[DFT (r2SCAN)] cubic BaPbNb2O6 [Fm-3m]: bulk modulus = 190 GPa
[Stillinger-Weber (force field)] Cd4HgSe5 [R3m]: bulk modulus = 53 GPa
[DFT-PBEsol] tetragonal ordered Sn0.25Si0.25Ge0.5 [P-4m2]: bulk modulus = 64 GPa
[PET-OMat-S+D3(BJ) (machine-learned potential)] In7As3PSb3 [P1]: bulk modulus = 49 GPa
[DFT-PBE] trigonal Sn3SSe2 [P-3m1]: bulk modulus = 50 GPa
[MACE-MPA-0 (machine-learned potential)] trigonal Ta2V2CN3 [P3m1]: bulk modulus = 262 GPa
[rigid-ion Morse (force field)] tetragonal Ba2SrZr3O9 [P4/mmm]: bulk modulus = 181 GPa
[SevenNet-0 (machine-learned potential)] CrMoN2 [P3m1]: bulk modulus = 311 GPa
[optB88-vdW] rock salt InN [Fm-3m]: bulk modulus = 162 GPa; vs lab value: bulk modulus 163 GPa (rock-salt, high-pressure phase, zero-pressure value, energy-dispersive XRD)
[PET-OMat-S (machine-learned potential)] rhombohedral AgNiAsCl [R3m]: bulk modulus = 61 GPa
[PET-OMat-S (machine-learned potential)] Hf4Ir7Co [C2/m]: bulk modulus = 240 GPa
[PET-OMat-S (machine-learned potential)] rhombohedral PtCu3Al [R3m]: bulk modulus = 150 GPa